{"compound": "Ti2TaC3", "space_group": "C2/m", "method": "r2SCAN meta-GGA", "mass density [g cm⁻³]": 8.25, "decomposition energy (negative if stable) [meV atom⁻¹]": 14, "cohesion energy [eV/atom]": 7.63, "N(EF) [per eV per atom]": 0.26}
{"compound": "Ni9Pt", "space_group": "P4/nmm", "method": "r2SCAN meta-GGA", "mass density [g cm⁻³]": 10.79, "decomposition energy (negative if stable) [meV atom⁻¹]": 61, "cohesion energy [eV/atom]": 4.73, "N(EF) [per eV per atom]": 1.22}